Task: estimate the DD-RSH-CAM+SOC result for La2Hf2O7 in P21.
Answer: calculated E_g^dir 7.094 eV

Q: What does AM05 give for PuGaSn in P6/mmm?
A: The cell volume per atom is 22.0 A^3/atom.

Q: What does PBEsol give for Cd2NiO3 in P-3m1 (spins parallel)?
A: The highest spin moment of any atom is 1.489 μ_B, the DOS near E_F (about ±0.4 eV) is 0.320 states/eV per atom and the spin polarization near the Fermi level is -5.62 %.

Q: What does MACE-MPA-0 (machine-learned potential) give for TlSb2 in P6/mmm?
A: The compression modulus is 44 GPa.

Q: What does LDA give for La3In3Se2S4 in P1?
A: The calculated E_g^dir is 1.056 eV.

Task: estimate the HSE06 result for TiVCSi in P-3m1.
Answer: calculated bandgap 0.00 eV

Task: estimate the DSH result for HAlSeO5 in C2/c.
Answer: calculated E_g^dir 7.904 eV

Q: What does PBEsol+SOC give for Fe3Ni in P4/mmm (remark: doubtful: it includes the strain energy of another functional's geometry)?
A: The energy relative to the R-3m phase is 16.05 meV atom⁻¹.

Q: What does r2SCAN give for CsLaS2 in R-3m (-0.8% biaxial strain in the (11-20) plane) (remark: doubtful)?
A: The hole eff. mass (directional harmonic avg.) is 0.838 m_0.

Q: What does HSE12 give for Hf2Ti2Hg2AlGa in Pmm2?
A: The DOS near E_F (about ±0.4 eV) is 0.586 states/eV per atom.

Q: What does r2SCAN+D3(BJ) give for C3Te8 in P-1?
A: The calculated E_g^dir is 0.648 eV.

Task: estimate the PBEsol result for Rb2NaFeH6 in P-3m1 (remark: doubtful).
Answer: highest spin moment of any atom 1.101 μ_B

Q: What does HSE06+D3 give for TiBr2I2 in Cmmm (remark: doubtful)?
A: The electron effective mass m* is 0.67 m_0.

Task: estimate the r2SCAN+rVV10 result for Ge6SnTe8 in R-3 (+0.75% shear strain between [11-20] and [0001]).
Answer: ΔE vs. the undeformed cell 0.041 meV atom⁻¹ and σ_shear 0.063 GPa

Task: estimate the PBEsol result for TaNb2BiO10 in Cm (at 8 GPa) (remark: doubtful).
Answer: electron effective mass m* 1.66 m_0

Q: What does r2SCAN+D3(BJ) give for ZrTaNbMoS8 in Cm?
A: The cell volume per atom is 19.8 A^3/atom.

Task: estimate the LAK result for Mg4Zn3O7 in R-3m (at 8 GPa).
Answer: calculated E_g^dir 3.635 eV

Q: What does SevenNet-l3i5 (machine-learned potential) give for Ta6Te in C2/c?
A: The heat of formation is 0.00 eV atom⁻¹.

Task: estimate the HSE06 result for ordered ZnGa0.5Al0.5 in C2/m (remark: doubtful: it relaxed to a cell whose proportions differ from the given one's by over 8%).
Answer: wavenumber of the lowest-lying optical phonon at the Brillouin zone centre (negative if imaginary) 57.57 cm-1

Task: estimate the PBEsol result for LaCeNi2Bi2 in P-4m2 (remark: doubtful).
Answer: DOS near E_F (about ±0.2 eV) 1.377 states/eV per atom

Q: What does HSE06 give for Ti2BiAs in R-3m?
A: The compression modulus is 105 GPa.

Task: estimate the PBEsol result for Ru2Co3Pd2 in C2/m.
Answer: heat of formation 0.17 eV atom⁻¹

Task: estimate the PBEsol+SOC result for Ce2Pt4ZnAl3 in P-4m2.
Answer: DOS near E_F (about ±0.2 eV) 1.504 states/eV per atom, highest spin moment of any atom 0.474 μ_B and magnitude of the largest atomic orbital magnetic moment 0.374 μ_B

Task: estimate the HSE06 result for K4TlInCl6 in C2/m.
Answer: calculated E_g^dir 4.328 eV